Within HSE, In₆Cu₇(101̄1) surface (space group R3̄m) (13.3 Å thick) is found to have a vacuum work function of 4.15 eV.
GaAu₂Y₃Mg₃(101̄0) surface (space group P6̄2m) (19.7 Å thick) was studied in HSE, where its vacuum work function equals 3.30 eV.
ZnNiRhHf(100) surface (space group I4̄m2) (8.1 Å thick) was studied in TASK, where its vacuum work function equals 3.96 eV.
Cu₈Ge(100) surface (space group I4/mmm) (3.8 Å thick) was studied in HSE, where its vacuum work function equals 3.99 eV.
The (010) surface of AuAgSn2 (space group P21/m) (6.5 Å film) was studied in WC (remark: doubtful: the k-mesh, or the interpolation on it, may be too coarse), where its vacuum work function equals 4.29 eV.
A (101) slab of AuTa (thickness ≈ 8 Å, indexed as {221} in the underlying cubic cell) was studied in HSE, where its vacuum work function equals 4.32 eV.
The (010) surface of Ca2AuGa (space group Amm2) (8.2 Å film) was studied in HISS, where its vacuum work function equals 3.10 eV.
Within GGA-PBEsol, the (100) surface of NbTe4 (space group P4/mcc) (19.5 Å film) is found to have a vacuum work function of 4.73 eV.